formula, symmetry, functional, "product of λ and the phonons' mean square energy in r2SCAN, with any correction for spin-orbit coupling [meV²]", "logarithmic mean energy of the phonons that couple in r2SCAN, with any correction for spin-orbit coupling [meV]"
PtScSi2, #62, "Eliashberg theory (on r2SCAN's linear response, with PBEsol's spin-orbit correction)", 314, 20.1